First-principles data

crystal	case	functional	remark	result
bare Si(100) p(2x2) slab with tilted dimers	one impact of a neutral 50 eV Ar atom, normal-incidence trajectory, lateral offset 1.31 Å from Si (0.7 Å below top) and 0.90 Å from Si (1.4 Å below top), T = 0 K, depths from the top host atom (positive into the slab)	r2SCAN molecular dynamics	one trajectory, not a mean	projectile dNN (t = 0.8 fs) 3.77 Å; projectile dNN (t = 5 fs) 3.17 Å; projectile dNN (t = 9.2 fs) 2.59 Å; projectile dNN (t = 13.5 fs) 2.07 Å; projectile dNN (t = 17.9 fs) 1.66 Å; projectile dNN (t = 23.2 fs) 1.49 Å
bare amorphous Al2O3	one impact of a neutral 25 eV Ar atom, incidence along the surface normal, impact parameter 0.83 Å with respect to O at 1.5 Å depth and 1.21 Å with respect to Al at 1.9 Å depth, surface temperature 0 K, depth counted downward from the top host atom	r2SCAN molecular dynamics	one trajectory, not a mean; a learned potential made the glass	projectile dNN (t = 48.3 fs) 2.13 Å; projectile dNN (t = 86.6 fs) 2.60 Å; projectile dNN (t = 136.4 fs) 2.59 Å; projectile dNN (t = 154.8 fs) 2.68 Å; projectile dNN (t = 173.2 fs) 3.06 Å; projectile dNN (t = 206.9 fs) 3.75 Å